Simulation summary

B2GP-PLYP-D3(BJ)//ωB97X-D3(BJ) run on the gas-phase dissociative electron attachment e⁻ + TiClBr3 → TiClBr2 + Br⁻ (remark: not checked against measurements) finished: thermochemical threshold energy at 0 K = 0.27 eV
r2SCAN-D4//ωB97X-D3(BJ) run on gas-phase ion-pair formation e⁻ + B(allyl)Cl2 → BCl2⁻ + allyl⁺ + e⁻ (remark: not checked against measurements) finished: thermochemical threshold energy at 0 K = 10.58 eV
r2SCAN-D4//ωB97X-D3(BJ) run on gas-phase EI fragmentation pathway ZrH3Cl + e⁻ → ZrH2Cl + H⁺ + 2e⁻ (remark: not checked against measurements; a structure keeps a stray imaginary mode) finished: thermochemical threshold energy at 0 K = 16.58 eV
B2GP-PLYP-D3(BJ)//ωB97X-D3(BJ) run on gas-phase dissociative ionization e⁻ + Fe(OH)(Me-amd) → Fe(Me-amd)⁺ + OH + 2 e⁻, Me-amd: N,N'-dimethylacetamidinato (remark: not checked against measurements) finished: thermochemical threshold energy at 0 K = 10.58 eV
r2SCAN-D4//ωB97X-D3(BJ) run on the gas-phase dissociative electron attachment e⁻ + TeBr2 → TeBr⁻ + Br (remark: not checked against measurements) finished: thermochemical threshold energy at 0 K = -0.16 eV
B2GP-PLYP-D3(BJ)//ωB97X-D3(BJ) run on gas-phase dissociative electron attachment e⁻ + AsCl2(SMe) → AsCl2 + SMe⁻ (remark: not checked against measurements) finished: thermochemical threshold energy at 0 K = 0.76 eV
CCSD(T)//ωB97X-D3(BJ) run on reaction Co(CO)(NO)(PH3)(g) + e⁻ → Co(CO)(PH3)(g) + NO⁻(g) (remark: not checked against measurements; some of this molecule's thresholds have a large triples correction) finished: thermochemical threshold energy at 0 K = 1.84 eV
PBE0-D3(BJ)//ωB97X-D3(BJ) run on the gas-phase dissociative ionization e⁻ + MoCl3(NMe2) → MoCl3 + NMe2⁺ + 2 e⁻ (remark: not checked against measurements; a ground state's spin is unsure; the ion is taken intact, though it has a lower isomer) finished: thermochemical threshold energy at 0 K = 11.49 eV
r2SCAN-D4//ωB97X-D3(BJ) run on the gas-phase dissociative ionization e⁻ + IrCp(C2Me2)(CO) → IrCp(C2Me2)⁺ + CO + 2 e⁻, C2Me2: 2-butyne (remark: not checked against measurements) finished: thermochemical threshold energy at 0 K = 8.41 eV
CCSD(T)//ωB97X-D3(BJ) run on gas-phase ion-pair formation e⁻ + SiH3(NEtMe) → SiH3⁻ + NEtMe⁺ (rearranged) + e⁻ (remark: not checked against measurements) finished: thermochemical threshold energy at 0 K = 7.65 eV
CCSD(T)//ωB97X-D3(BJ) run on gas-phase dissociative ionization e⁻ + SiMe3(NMe2) → SiMe2(NMe2) + CH3⁺ + 2 e⁻ (remark: not checked against measurements) finished: thermochemical threshold energy at 0 K = 13.66 eV
r2SCAN-D4//ωB97X-D3(BJ) run on electron ionization of gaseous W(CO)(N2) with neutral loss of W(CO) to leave N2⁺ and 2 free electrons (remark: not checked against measurements; a ground state's spin is unsure) finished: thermochemical threshold energy at 0 K = 16.72 eV
PBE0-D3(BJ)//ωB97X-D3(BJ) run on electron ionization of gaseous Sb(SH)2 with neutral loss of Sb(SH) to leave SH⁺ and 2 free electrons (remark: not checked against measurements) finished: thermochemical threshold energy at 0 K = 12.85 eV
PBE0-D3(BJ)//ωB97X-D3(BJ) run on gas-phase dissociative ionization e⁻ + Rh(MeCp)(CO)2 → Rh(MeCp)(CO) + CO⁺ + 2 e⁻ (remark: not checked against measurements; a ground state's spin is unsure) finished: thermochemical threshold energy at 0 K = 16.38 eV
PBE0-D3(BJ)//ωB97X-D3(BJ) run on gas-phase DEA reaction TiOI2 + e⁻ → TiI2⁻ + O (remark: not checked against measurements; a ground state's spin is unsure) finished: thermochemical threshold energy at 0 K = 4.52 eV
r2SCAN-D4//ωB97X-D3(BJ) run on gas-phase dissociative electron attachment e⁻ + IrCp(cod) → Ir(cod)⁻ + Cp, cod: 1,5-cyclooctadiene (remark: not checked against measurements) finished: thermochemical threshold energy at 0 K = 4.21 eV
B2GP-PLYP-D3(BJ)//ωB97X-D3(BJ) run on gas-phase ion-pair formation e⁻ + InH2(OSiMe3) → InH2⁺ + OSiMe3⁻ + e⁻ (remark: not checked against measurements) finished: thermochemical threshold energy at 0 K = 7.93 eV
ωB97M-V//ωB97X-D3(BJ) run on gas-phase dissociative ionization e⁻ + WOCl4(NCMe) → WOCl4⁺ + MeCN + 2 e⁻, NCMe: acetonitrile (remark: not checked against measurements) finished: thermochemical threshold energy at 0 K = 11.09 eV
r2SCAN-D4//ωB97X-D3(BJ) run on gas-phase dissociative electron attachment e⁻ + SeMe(iPr) → SeMe⁻ + iPr (remark: not checked against measurements) finished: thermochemical threshold energy at 0 K = 0.63 eV
B2GP-PLYP-D3(BJ)//ωB97X-D3(BJ) run on gas-phase ion-pair formation e⁻ + GeH2(thf) → GeH(thf)⁺ + H⁻ + e⁻, thf: tetrahydrofuran (remark: not checked against measurements) finished: thermochemical threshold energy at 0 K = 8.16 eV
CCSD(T)//ωB97X-D3(BJ) run on gas-phase ion-pair formation e⁻ + SiCl(OMe)2 → Si(OMe)2⁺ + Cl⁻ + e⁻ (remark: not checked against measurements) finished: thermochemical threshold energy at 0 K = 7.74 eV
r2SCAN-D4//ωB97X-D3(BJ) run on gas-phase dissociative electron attachment e⁻ + YCl3(NCMe) → YCl2(NCMe) + Cl⁻, NCMe: acetonitrile (remark: not checked against measurements) finished: thermochemical threshold energy at 0 K = 1.45 eV
PBE0-D3(BJ)//ωB97X-D3(BJ) run on the gas-phase dissociative electron attachment e⁻ + GeFBr2 → GeFBr + Br⁻ (remark: not checked against measurements) finished: thermochemical threshold energy at 0 K = -1.81 eV
CCSD(T)//ωB97X-D3(BJ) run on gas-phase dissociative electron attachment e⁻ + MePO3H2 → CH3PO2OH + H⁻, parent molecule: methylphosphonic acid (remark: not checked against measurements) finished: thermochemical threshold energy at 0 K = 4.19 eV
ωB97M-V//ωB97X-D3(BJ) run on the gas-phase dissociative ionization e⁻ + Ru(CO)3(N2) → Ru(CO)3 + N2⁺ + 2 e⁻ (remark: not checked against measurements) finished: thermochemical threshold energy at 0 K = 16.75 eV
CCSD(T)//ωB97X-D3(BJ) run on electron ionization of gaseous GeCl2(OH2) with neutral loss of GeCl2 to leave H2O⁺ and 2 free electrons (remark: not checked against measurements) finished: thermochemical threshold energy at 0 K = 13.03 eV
PBE0-D3(BJ)//ωB97X-D3(BJ) run on gas-phase DEA reaction CH2(SiH3)2 + e⁻ → SiH3CHSiH3⁻ + H, parent molecule: 1,3-disilapropane (remark: not checked against measurements) finished: thermochemical threshold energy at 0 K = 2.33 eV
ωB97M-V//ωB97X-D3(BJ) run on electron-induced dipolar dissociation of gaseous ZrCl3 into Cl⁻ and ZrCl2⁺ (remark: not checked against measurements) finished: thermochemical threshold energy at 0 K = 8.89 eV
ωB97M-V//ωB97X-D3(BJ) run on the gas-phase dissociative ionization e⁻ + Zr(NH2)(NMe2)2 → Zr(NMe2)2⁺ + NH2 + 2 e⁻ (remark: not checked against measurements) finished: thermochemical threshold energy at 0 K = 9.92 eV
PBE0-D3(BJ)//ωB97X-D3(BJ) run on gas-phase dissociative electron attachment e⁻ + TaCl3(NEtMe) → TaCl3⁻ + NEtMe (remark: not checked against measurements; a ground state's spin is unsure) finished: thermochemical threshold energy at 0 K = 2.41 eV
B2GP-PLYP-D3(BJ)//ωB97X-D3(BJ) run on gas-phase dissociative electron attachment e⁻ + SnMe3Ph → SnMe3⁻ + Ph (remark: not checked against measurements) finished: thermochemical threshold energy at 0 K = 1.94 eV
ωB97M-V//ωB97X-D3(BJ) run on electron-impact fragmentation of MoHCl2 gas into a rearranged MoHCl⁺ cation and the atomic anion Cl⁻ (remark: not checked against measurements) finished: thermochemical threshold energy at 0 K = 8.40 eV